Calculations on amorphous InGaZnO4 (quenching rate = 3 K/ps) with one O atom replaced by Cl with HSE06 (relaxed in HSE06) (remark: a learned potential made the glass; not checked against measurements; some of the neutral vacancies are shallow in r2SCAN, and may ionise in a larger cell) yield a standard deviation over sites of the Fermi level, counted upwards from the conduction band minimum, at which the ion takes two electrons and parts into a neutral O vacancy and a distant ion (charge +1) of 0.22 eV.